Relaxed structures from a DFT study of Li on Cd's site at the I2 stacking fault on (0001) in CdSe (P63mc)

They can include metastable forms, forms that only their symmetry keeps from distorting, and reference structures, such as a clean host or a free molecule. Many lattices were held, and may come from another functional. Learned potentials proposed many of the starting structures, and made any amorphous part.

A periodic cell with the fault and a point defect at one site (95 Cd, 1 Li and 96 Se atoms, charge -1), relaxed in r2SCAN:
192
Lattice="13.0401 -7.5287 0 0 15.0574 0 -2.1733 -1.2548 28.355" pbc="T T T"
Cd 8.7 0.002 0.001
Cd 4.354 7.533 0
Se 0.011 0.004 2.556
Se 6.525 -3.758 2.663
Se 10.871 -3.773 2.658
Se 4.346 0.013 2.658
Se 8.702 0.005 2.67
Se 2.185 3.757 2.659
Se 6.532 3.771 2.663
Se 10.889 3.774 2.658
Se 0.008 7.53 2.663
Se 4.355 7.534 2.669
Se 8.713 7.543 2.658
Se 2.169 11.3 2.658
Cd 10.939 -6.305 3.512
Cd 4.341 -2.498 3.513
Cd 8.709 -2.513 3.528
Cd 2.121 1.224 3.512
Cd 6.517 1.257 3.527
Cd 10.879 1.272 3.527
Cd 0.007 5.008 3.513
Cd 4.347 5.016 3.527
Cd 8.716 5.032 3.513
Cd 2.179 8.799 3.528
Cd 6.541 8.785 3.527
Cd 0.01 12.624 3.512
Se 10.874 -6.272 6.198
Se 4.351 -2.506 6.195
Se 8.698 -2.507 6.204
Se 2.177 1.257 6.198
Se 6.524 1.258 6.204
Se 10.871 1.259 6.204
Se 0.005 5.022 6.195
Se 4.351 5.022 6.203
Se 8.699 5.023 6.195
Se 2.177 8.787 6.204
Se 6.526 8.786 6.203
Se 0.005 12.553 6.198
Cd 6.522 -3.761 7.073
Cd 10.874 -3.766 7.071
Cd 0.006 0.004 7.074
Cd 4.346 0.003 7.072
Cd 8.698 0.003 7.075
Cd 2.175 3.763 7.071
Cd 6.528 3.769 7.073
Cd 10.875 3.773 7.071
Cd 0.004 7.529 7.073
Cd 4.351 7.532 7.075
Cd 8.704 7.532 7.071
Cd 2.176 11.301 7.072
Se 6.52 -3.763 9.747
Se 10.867 -3.763 9.746
Se 4.347 0 9.747
Se 8.693 0.001 9.748
Se 2.173 3.765 9.747
Se 6.52 3.765 9.747
Se 10.867 3.766 9.746
Se 0 7.529 9.748
Se 4.347 7.529 9.748
Se 8.694 7.529 9.746
Se 2.174 11.294 9.747
Se 0 0.001 9.75
Cd 10.867 -6.273 10.622
Cd 4.346 -2.509 10.624
Cd 8.693 -2.509 10.622
Cd 2.173 1.255 10.623
Cd 6.518 1.255 10.623
Cd 10.867 1.256 10.623
Cd 0 5.019 10.624
Cd 4.346 5.019 10.623
Cd 8.693 5.02 10.623
Cd 2.173 8.785 10.623
Cd 6.521 8.784 10.623
Cd 0 12.549 10.622
Se 10.86 -6.276 13.29
Se 4.341 -2.513 13.291
Se 8.687 -2.512 13.29
Se 2.167 1.252 13.291
Se 6.513 1.252 13.291
Se 10.86 1.252 13.29
Se -0.006 5.017 13.291
Se 4.34 5.016 13.291
Se 8.687 5.016 13.29
Se 2.168 8.78 13.291
Se 6.514 8.781 13.29
Se -0.006 12.544 13.29
Cd 8.687 -5.021 14.175
Cd 2.167 -1.258 14.174
Cd 6.514 -1.258 14.177
Cd 10.86 -1.257 14.176
Cd -0.006 2.507 14.175
Cd 4.34 2.507 14.177
Cd 8.686 2.506 14.174
Cd 2.167 6.271 14.177
Cd 6.513 6.271 14.174
Cd 10.861 6.271 14.172
Cd -0.006 10.035 14.175
Cd 4.34 10.035 14.176
Se 8.685 -5.022 16.836
Se 2.166 -1.259 16.836
Se 6.512 -1.259 16.839
Se 10.858 -1.259 16.838
Se -0.008 2.507 16.836
Se 4.338 2.506 16.839
Se 8.684 2.505 16.836
Se 2.165 6.27 16.839
Se 6.51 6.27 16.836
Se 10.859 6.27 16.833
Se -0.008 10.034 16.836
Se 4.339 10.035 16.838
Cd 6.512 -3.769 17.733
Cd 10.859 -3.769 17.732
Cd -0.008 -0.004 17.728
Cd 4.338 -0.004 17.733
Cd 8.685 -0.003 17.733
Cd 2.165 3.761 17.733
Cd 6.512 3.761 17.732
Cd 10.858 3.761 17.727
Cd -0.009 7.525 17.733
Cd 4.339 7.525 17.733
Cd 8.685 7.525 17.727
Cd 2.165 11.29 17.732
Se 6.513 -3.769 20.392
Se 10.858 -3.768 20.391
Se -0.01 -0.003 20.384
Se 4.337 -0.004 20.392
Se 8.685 -0.001 20.392
Se 2.164 3.761 20.392
Se 6.512 3.763 20.391
Se 10.858 3.764 20.383
Se -0.009 7.527 20.392
Se 4.34 7.526 20.392
Se 8.686 7.525 20.383
Se 2.164 11.291 20.39
Cd 8.686 -5.028 21.29
Cd 2.159 -1.256 21.289
Cd 6.512 -1.258 21.285
Cd 10.858 -1.259 21.286
Cd -0.01 2.502 21.289
Cd 4.339 2.507 21.287
Cd 8.689 2.511 21.288
Cd 2.165 6.271 21.285
Cd 6.517 6.273 21.289
Cd 10.858 6.271 21.294
Cd -0.013 10.04 21.288
Cd 4.337 10.036 21.287
Se 8.695 -5.029 23.942
Se 2.164 -1.25 23.941
Se 6.52 -1.253 23.942
Se 10.866 -1.256 23.942
Se -0.002 2.501 23.941
Se 4.349 2.513 23.942
Se 8.702 2.519 23.94
Se 2.174 6.276 23.942
Se 6.532 6.28 23.942
Se 10.868 6.276 23.933
Se -0.008 10.047 23.94
Se 4.345 10.041 23.943
Cd 6.527 -3.767 24.829
Cd 10.866 -3.77 24.838
Cd 4.34 -0.002 24.829
Cd 8.694 0.011 24.829
Cd 2.167 3.761 24.828
Cd 6.527 3.77 24.837
Cd -0.001 7.539 24.828
Cd 4.355 7.526 24.829
Cd 2.167 11.297 24.838
Cd -0.009 -0.004 24.891
Cd 10.868 3.778 24.892
Cd 8.706 7.525 24.896
Se 6.535 -3.766 27.487
Se 10.872 -3.77 27.492
Se -0.073 -0.043 27.51
Se 4.348 -0.002 27.487
Se 8.697 0.014 27.487
Se 2.172 3.765 27.486
Se 6.534 3.773 27.491
Se 10.875 3.869 27.511
Se 0.007 7.539 27.486
Se 4.363 7.525 27.487
Se 8.797 7.477 27.515
Se 2.172 11.299 27.492
Cd 8.7 -5.091 28.33
Cd 4.347 -5.014 28.346
Li -2.146 -1.252 28.345
Cd 2.121 -1.217 28.331
Cd 0.006 2.444 28.331
Cd 4.359 2.517 28.346
Cd 8.763 2.551 28.331
Cd -2.169 6.271 28.346
Cd 6.594 6.314 28.331
Cd -0.056 10.075 28.33
